Simulation summary

r2SCAN predicts that Y3AgGa (Cmcm, orthorhombic) (remark: metallic, and in good metals electrons carry most of the heat) has a bulk over shear modulus of 1.93, a longitudinal sound speed of 4.24 km/s, a transverse sound speed of 2.35 km/s, a mean sound speed of 2.62 km/s, a Debye temperature of 264 K and a minimum lattice thermal conductivity of 0.57 W/(m K).
r2SCAN gives Rh2ZnSi (Fm-3m, cubic) a colour CIELAB (L*) of 72, a colour CIELAB (a*) of 2, a colour CIELAB (b*) of -5 and a colour CIELAB (C*) of 5.
HSE06 predicts that CuCoSe4 (P2/m) has a calculated band gap of 0.00 eV.
r2SCAN predicts that Ce8TaS17 (C2/m, monoclinic) has a resistivity times mean free path along worst axis of 530 ×10⁻¹⁶ Ω m² and a spin polarisation of current of 100 %.
r2SCAN gives KC4N3 (P-1, triclinic) a field gradient Vzz (K) of -0.54 ×10²¹ V/m², a field gradient's asymmetry (K) of 0.61, a quadrupole coupling size (K) of 0.784 MHz and a highest NQR line (K) of 0.416 MHz.
r2SCAN+rVV10 gives Rb2LiYSb2 (Ibam, orthorhombic) a mean electron effective mass of 1.40 m_e.
r2SCAN+rVV10 predicts that PbGe2Cl6 (C2/c, monoclinic) has an energy above hull of 66 meV/atom, a cohesive energy of 3.19 eV/atom, a density of 3.83 g/cm³ and a formation energy with spin-orbit coupling of -1.031 eV/atom.
r2SCAN predicts that Mg2ScPaS6 (R3) has an electrons per atom (filled shells, Sc 3d) of 1.5, an electrons per atom (filled shells, Pa 6d) of 2.7, an electrons per atom (filled shells, Pa 5f) of 1.7, a band centre from the valence band top (filled shells, Pa 5f) of -1.04 eV, an electrons per atom (filled shells, S 3p) of 4.8 and a band centre from the valence band top (filled shells, S 3p) of -1.64 eV.
r2SCAN predicts that LaPdGeSi2 (I4mm, tetragonal) has an elastic constant (C11) of 162 GPa, an elastic constant (C12) of 79.8 GPa, an elastic constant (C13) of 71.8 GPa, an elastic constant (C33) of 174 GPa, an elastic constant (C44) of 57.9 GPa and an elastic constant (C66) of 50.3 GPa.
r2SCAN predicts that TaV2Pd8 (C2/m, monoclinic) has a mean Bader charge (Ta) of 1.63 e, a mean Bader charge (V) of 1.17 e and a mean Bader charge (Pd) of -0.50 e.
r2SCAN predicts that TiNiGe (Pnma, orthorhombic) has a reflectance (450 nm) of 50 %, a reflectance (550 nm) of 54 %, a reflectance (633 nm) of 54 % and a reflectance (650 nm) of 55 %.
r2SCAN predicts that La8Ir2Pt3 (C2/m, monoclinic) has a resistivity times mean free path along worst axis of 31.2 ×10⁻¹⁶ Ω m².
r2SCAN gives La2NiIrGe4 (Amm2) an interband ε2 (3 eV) of 11 and an interband ε2 (5 eV) of 9.5.
r2SCAN gives CaS3O10 (P2_1/c, monoclinic) an electrons per atom (filled shells, S 3p) of 1.4, a band centre from the valence band top (filled shells, S 3p) of -6.53 eV, an electrons per atom (filled shells, O 2p) of 4.8 and a band centre from the valence band top (filled shells, O 2p) of -3.06 eV.
r2SCAN+rVV10 gives RaPo (Fm-3m, cubic) a calculated least direct gap of 2.08 eV and a calculated band gap with spin-orbit coupling of 1.27 eV.
r2SCAN+U gives GaV2O4 (I4_1/amd, tetragonal) a reflectance (450 nm) of 15 %, a reflectance (550 nm) of 13 %, a reflectance (633 nm) of 12 % and a reflectance (650 nm) of 11 %.